formula & case & method & remark & result \\
\hline
a-In-Ga-O (cation ratio In:Ga = 1:1) & O atom (bonded to 2 In and 1 Ga at 1.81 to 2.18 Å), defect-free quenched configuration #7 & r2SCAN & such values missed their lab check; a learned potential made the glass & ¹⁷O C_Q 6.64 MHz; quadrupole asymmetry parameter η 0.05 \\
a-In-Zn-O (cation ratio In:Zn = 1:5) & O atom (bonded to 1 In and 3 Zn at 1.97 to 2.18 Å) (the higher in coupling of 2 such), defect-free quenched configuration #3 & HSE06 on r2SCAN geometries & such values missed their lab check; a learned potential made the glass & ¹⁷O C_Q 1.63 MHz \\